| Compound | Functional | Voigt–Reuss–Hill shear modulus [GPa] | Modulus of elasticity (Hill average) [GPa] | C11 [GPa] | C12 [GPa] | C13 [GPa] | experimental value |
|---|---|---|---|---|---|---|---|
| hexagonal diamond Si | PBE | 61.13 | 149.1 | 180.7 | 49.06 | 33.65 | Si (Fd-3m): shear modulus 65.97 GPa (298 K); Si (diamond, Fd-3m): Young's modulus 160 GPa |
| tetragonal ZrO2 | r2SCAN | 71.08 | 189.6 | 375.9 | 228.5 | 64.53 | Young's modulus 200 GPa (TZP ceramic); ZrO2 (monoclinic, P21/c): shear modulus 96.5 GPa |